Calculated properties

The reaction O-H* + Hf(MeCp)2Me2 → O-Hf(MeCp)Me2* + MeCpH (Hf(MeCp)2Me2 = dimethylbis(methylcyclopentadienyl)hafnium) on amorphous SiO2 with 4.1 OH per nm² (1.45 nm² cell) was studied in ωB97M-V//r²SCAN+rVV10 (remark: r2SCAN+rVV10 missed its lab check on barriers; one patch of a glass that a learned potential made; the saddle may be that of another motion; the slab has a lower form), where its activation energy from the adsorbed state equals 1.29 eV and its transition-state energy relative to the separated reactants equals 0.18 eV.